Computed values

At the harmonic transition-state theory on RPBE//rev-vdW-DF2 level, the reaction RhO(cod)* → RhO* + cod* on Rh(111) (cod: 1,5-cyclooctadiene) (remark: DFT didn't follow the whole path) shows a log10 k$_{f}$(200 °C) in s⁻¹ of -9.7, a log10 k$_{f}$(300 °C) in s⁻¹ of -5.7, a log10 k$_{f}$(400 °C) in s⁻¹ of -2.9 and a log10 of the site-normalized backward rate constant in s⁻¹ at unit coverages, 300 °C of 9.4.

At the r2SCAN+rVV10 level, the reaction Al-O + NH3 → Al-NH2 + H-O of one molecule with one Al-O bond in Al$_{2}$O$_{3}$ in the amorphous state (at one 1.91 Å bond picked as typical, with the attacked Al bonded to 5 O, and the leaving O to 4 Al at angles of 91°, 92° and 156° to the bond, at the transition state) (remark: a learned potential made the glass; other bonds change too; the attacked bond doesn't fully break) shows a QTAIM charge of the attacked Al center of 2.50 e, a net Bader charge on the departing O of -1.56 e, an AIM charge on the nitrogen atom from the reactant molecule of -1.55 e and a net Bader charge on the transferring H of 0.60 e.

At the r2SCAN+SOC level, Cs$_{5}$Cd$_{2}$Tl$_{11}$ in Amm2 (structure optimized with r2SCAN, axes chosen so that b > c > a) shows a resistivity–mean free path product for transport along a, constant-λ approximation of 48.5 ×10⁻¹⁶ Ω m², a b-axis ρ₀λ figure of merit in the constant-mean-free-path approximation of 439 ×10⁻¹⁶ Ω m², a ρ₀λ product along c (constant mean free path approximation) of 720 ×10⁻¹⁶ Ω m² and a constant-mean-free-path ρλ (harmonic mean over the three principal axes) of 124 ×10⁻¹⁶ Ω m².

According to LAK ΔSCF on r2SCAN geometries, an O atom (of a hydroxyl; neighbours Zn at 1.98 Å (which has 4 O), Zn at 2.05 Å (4 O), Zn at 2.06 Å (4 O); H at 0.989 Å; 0.99 Å from the defect) at interstitial H (charge +1; as a hydroxyl; nearest metals Zn at 2.3 Å, Zn at 2.4 Å, Zn at 2.8 Å, In at 2.9 Å and Zn at 2.9 Å) in amorphous indium gallium zinc oxide with an atomic ratio of In:Ga:Zn = 4:2:3 (remark: a learned potential made the glass; without the cell's charged background, about 0.2 eV higher per unit of positive charge) has an E$_{B}$(O 1s) − ⟨E$_{B}$(O 1s, defect-free film)⟩ of 1.51 eV.